First-principles data

Q: What does r²SCAN+rVV10 give for the reaction Pb* + 2 F* + CH4(g) → Pb vacancy + PbF(CH3)(g) + HF(g) at a top Pb atom (originally bonded to 7 F) on β-PbF$_{2}$ (111) surface (1.35 nm² surface cell) (remark: this method missed its lab check on which materials etch; the vacancy's form may be peculiar to r2SCAN+rVV10)?
A: The overall reaction energy per atom removed is 4.45 eV.

Q: What does optB88-vdW//rev-vdW-DF2 give for *ScCl$_{3}$ + *AlH$_{2}$ → *AlH$_{2}$Cl + *ScCl$_{2}$ on the mixed Al/Sc-terminated Al$_{3}$Sc(111) surface (remark: this method puts whole depositions too far uphill)?
A: The surface reaction energy ΔE, each adsorbate in its own cell is 1.01 eV.

Task: estimate the LAK on r²SCAN geometries result for an In atom (bonded to 6 O at 2.04 to 2.49 Å) in amorphous In-Ga-Zn oxide (In:Ga:Zn = 5:1:3) (defect-free, quenched sample 2) (remark: such values missed their lab check, which had only other elements; a learned potential made the glass).
Answer: quadrupole coupling constant C_Q of ¹¹⁵In 278 MHz

Q: What does B2GP-PLYP-D3(BJ)//ωB97X-D3(BJ) give for gaseous TiCl2I (name: dichloroiodotitanium) (remark: not checked against measurements)?
A: The adiabatic ionisation potential (AIP) is 8.35 eV and the adiabatic electron affinity is 2.18 eV.

Q: What does r²SCAN on HSE06 geometries give for a missing Al atom next to a C dopant on a N site in wurtzite AlN [P6$_{3}$mc, hexagonal] (charge -1, spin 1/2, about Cs symmetry, nucleus: Al with 4 N at 1.86 to 1.89 Å, 1.89 Å from the atom with the most spin) (remark: this charge is never the stable one)?
A: The e²qQ/h of ²⁷Al is -4.20 MHz and the spin-up minus spin-down electron count in the atom's Voronoi cell is 0.001 electrons.

Task: estimate the HSE06 ΔSCF on r²SCAN geometries result for an O atom (neighbours Ga at 1.89 Å (which has 4 O), In at 2.29 Å (5 O), In at 2.34 Å (5 O), In at 2.36 Å (6 O)) in amorphous ternary oxide containing indium and gallium in a mole ratio of 3 to 1 (pristine, quenched model 2) (remark: not checked against measurements; a learned potential made the glass).
Answer: O 1s BE shift vs. mean O BE of the defect-free film 0.04 eV

Task: estimate the r²SCAN+rVV10 result for the reaction Hf(OtBu)4 → C16H35HfO4* + H* (by C-H scission; Hf(OtBu)4 = tetrakis(tert-butoxo)hafnium) at a full inhibitor layer of aniline (bound by aniline → C6H6N* + ½ H2; 1.9 per nm²) on bare Ru(0001) surface (1.57 nm² supercell).
Answer: r‡(C–H) for the reacting atoms 1.62 Å, r‡(H–Ru) for the reacting atoms 1.70 Å and r‡(C–Ru) for the reacting atoms 2.29 Å

Task: estimate the ωB97M-V/SMD//B3LYP-D4 result for the second intermediate in the aqueous cleavage of the Si-O bond of Si(OSiH3)(OH)2-OSiH3 (a cluster model of SiO2) by water (helped by F⁻) (3 further explicit waters, etchant at 1 mol/L, associative path; at this point: adduct).
Answer: Wiberg index of the scissile Si–O bond to the leaving group 0.54, IAO net charge q(Si) of the central atom 1.86 e and partial charge on the leaving oxygen from intrinsic atomic orbital analysis -1.02 e

Task: estimate the r²SCAN+rVV10 result for the reaction Si-C + H2O → Si-OH + H-C of one molecule with one Si-C bond in hydrogenated amorphous silicon carbonitride (SiCN:H) with 21% H (modelled as Si46N32C26H28) (at one 1.92 Å bond picked for a low transition state, with the attacked Si bonded to 1 H, 1 N and 2 C, and the leaving C to 1 H and 3 Si at angles of 97°, 112° and 133° to the bond) (remark: the glass is a bond-switching model; other bonds change too; this glass's gap and easiest reactions may be those of defects).
Answer: zero-point correction to E$_{TS}$, with the free gas and the empty glass as reference 0.09 eV

Q: What does r²SCAN + defect scattering theory give for a Ga dopant on a Si site in MoSi$_{2}$ [I4/mmm, tetragonal] (remark: not checked against measurements; only the initial slope, as a whole at.% may add far less; may not be converged with the cell's size)?
A: The Tr(Δρ$_{0}$)/(3c) (c → 0) is 13.4 μΩ cm per at.%, the a-axis residual resistivity per atomic percent in the dilute limit is 14.4 μΩ cm per at.% and the c-axis residual resistivity per atomic percent in the dilute limit is 11.4 μΩ cm per at.%.

Q: What does B3LYP-D4/C-PCM with no outer waters give for aqueous [Co(NH2OH)(H2O)5]²⁺ (octahedral, quartet, ligand bound by 1 O on N, protonated at amine N; ligand, in any protonation state: hydroxylamine)?
A: The bond length from Co to the ligand's O on N is 2.001 Å, the length of the shortest Co–OH₂ bond is 2.122 Å and the maximum Co–O(water) bond length is 2.163 Å.

Task: estimate the ωB97M-V/C-PCM//B3LYP-D4 result for the oxidative attack of H$_{2}$O$_{2}$ on the Si–Si bond of Si(OH)$_{3}$–SiH$_{3}$ (a cluster representing silicon) in water (reactants plus 6 explicit H2O, etchant conc. 1 M, multistep oxidative route) (remark: this method missed its lab check).
Answer: Gibbs energy change ΔG for forming the prereaction complex from the separated reactants at 25 °C 13.5 kJ mol⁻¹, free energy ΔG of the reaction intermediate referenced to infinitely separated reactants (adduct, 25 °C) 72.3 kJ mol⁻¹, relative free energy ΔG of transition state 2 (2 H transfers accompanying Si–O formation and rupture of Si–Si and O–O) at 25 °C with the separated reactants taken as zero 99.1 kJ mol⁻¹ and G(product complex) − G(separated reactants) at 25 °C -543.2 kJ mol⁻¹

Task: estimate the r²SCAN+rVV10 result for a zero-bias junction of FE Hf$_{0.5}$Zr$_{0.5}$O$_{2}$(001) (Pca2_1) with Ti-terminated TiN(111) on both sides (abrupt-interface monodomain model, ordered alloy 8 cation planes thick, TiN (rock salt) epitaxially strained to the film, P vs. cubic fluorite, added O coverage of 1/2 per outermost cation at the upper interface, P toward the upper interface) (remark: not checked against measurements).
Answer: zero-field P$_{z}$ of the mid-film structure (cubic fluorite reference) 50.3 μC cm⁻², mid-film electric displacement 49.1 μC cm⁻², mid-film strain along the film normal, referenced to bulk with identical in-plane lattice constants 0.0 % and bulk value of the average out-of-plane cation–anion polar shift 0.29 Å

Q: What does scalar-relativistic MP2 give for an isolated system of one neutral lithium atom and one neutral tungsten atom (lowest electronic state found, relative to the separated-atom limit) (remark: not checked against measurements; lacks spin-orbit coupling, which matters here)?
A: The interaction energy at a separation of 1.3 Å is 8.329 eV, the interaction energy at a separation of 1.4 Å is 5.956 eV, the interaction energy at a separation of 1.5 Å is 4.462 eV, the interaction energy at a separation of 1.8 Å is 0.835 eV and the interaction energy at a separation of 2 Å is -0.385 eV.

Q: What does DFT (r2SCAN) give for slip by 1/3[-12-10] on (10-11) in Sc [P63/mmc] (remark: not checked against measurements)?
A: The unstable stacking fault energy γ$_{usf}$ with in-plane relaxation also allowed is 529 mJ/m² and the position of the unstable stacking fault as a fraction of the slip vector (normal and lateral relaxation) is 0.5.

Q: What does HSE06 on r²SCAN geometries give for an In atom (bonded to 4 O; to 5 O without the defect; 3.63 Å from the defect) at an O vacancy holding one H (charge +1; as H on metal; the missing O was bonded to 4 In; nearest metals In at 2.1 Å, In at 2.2 Å, In at 2.3 Å, In at 2.6 Å and In at 3.5 Å) in amorphous oxide with a metal composition of In:Ga:Zn = 10:1:1 (remark: such values missed their lab check, which had only other elements; a learned potential made the glass)?
A: The quadrupole coupling constant C_Q of ¹¹⁵In is -312 MHz.